cobalt monosilicide in No. 198, molybdenum-on-cobalt substitution; GGA-PBEsol (remark: not checked against measurements); formation energy relative to that of Mo's most stable site (extreme Co-rich limit, where a native defect costs no energy): 1.93 eV; formation energy relative to that of Mo's most stable site (extreme Si-rich limit, where a native defect costs no energy): 0.00 eV; formation energy relative to that of Mo's most stable site (chemical potentials midway between their two extremes): 0.00 eV
titanium disilicide in No. 70, molybdenum-on-titanium substitution, lattice parameters ordered a < b < c; GGA-PBEsol (remark: not checked against measurements); formation energy relative to that of Mo's most stable site (extreme Ti-rich limit, where a native defect costs no energy): 0.00 eV; formation energy relative to that of Mo's most stable site (extreme Si-rich limit, where a native defect costs no energy): 0.00 eV; formation energy relative to that of Mo's most stable site (chemical potentials midway between their two extremes): 0.00 eV
ruthenium aluminide in No. 221, molybdenum-on-ruthenium substitution; RPBE (remark: not checked against measurements); formation energy relative to that of Mo's most stable site (extreme Ru-rich limit, where a native defect costs no energy): 2.57 eV; formation energy relative to that of Mo's most stable site (extreme Al-rich limit, where a native defect costs no energy): 0.49 eV; formation energy relative to that of Mo's most stable site (chemical potentials midway between their two extremes): 1.53 eV
CoSi2 in Fm-3m, interstitial Mo; GGA-PBEsol (remark: not checked against measurements); formation energy relative to that of Mo's most stable site (extreme Co-rich limit, where a native defect costs no energy): 0.00 eV; formation energy relative to that of Mo's most stable site (extreme Si-rich limit, where a native defect costs no energy): 0.00 eV; formation energy relative to that of Mo's most stable site (chemical potentials midway between their two extremes): 0.00 eV